Simulation summary

Cs2AgNbSe4 (space group I-4) by r²SCAN+rVV10 → total magnetic moment per atom 0.00 Bohr magnetons per atom
PdNaCsAs2 (space group Cmcm) by HSEsol → theoretical band gap 1.41 eV
YIrGe2 (space group Immm) by r2SCAN meta-GGA → V/N 18.9 A^3/atom
AlCoLiH5 (space group P4/nmm) by r2SCAN meta-GGA → elastic bulk modulus 69 GPa, shear modulus G 37 GPa, modulus of elasticity 94 GPa
BiSeBr (space group Pnma) by DD-r²SCANH with spin-orbit coupling → theoretical band gap 1.66 eV; vs experimental value: optical gap 1.5 eV (light polarised E parallel to c)
K4Sc5S10 (space group C2/m) by r2SCAN meta-GGA → density ρ 2.56 g cm⁻³, cohesive energy Ec 4.76 eV atom⁻¹, DOS at EF 0.25 per eV per atom
AlZn2CuTe4 (space group Pmn21) by r2SCAN meta-GGA → density ρ 5.43 g cm⁻³, E_compound − E_competing phases 6 meV/atom, cohesive energy Ec 2.93 eV atom⁻¹
FeCdF4 (space group I4/mcm), start: HSE06 by spin-polarised G₀W₀@HSE06 (with PBE+U's spin-orbit coupling added) → SOC-corrected G₀W₀ bandgap (HSE06 starting point) 4.24 eV, splitting between majority- and minority-spin CBMs (HSE06-based G0W0, SOC included) 0.00 eV, separation between the CBM and the lowest empty d state in spin-orbit-corrected one-shot GW starting from HSE06 1.87 eV
ScNdRb2Se4 (space group P-3m1) by r²SCAN+rVV10 → V/N 29.8 A^3/atom
Lu2CoMnO6 (space group P21/c) by r²SCAN+U → enthalpy of formation -2.84 eV atom⁻¹
Na4Mn3CdAs4 (space group P-42m) by r2SCAN meta-GGA → density ρ 4.33 g cm⁻³, E_compound − E_competing phases 25 meV/atom, cohesive energy Ec 2.83 eV atom⁻¹
MnMg3O4 (space group I4/mmm) by r²SCAN+U → theoretical band gap 2.92 eV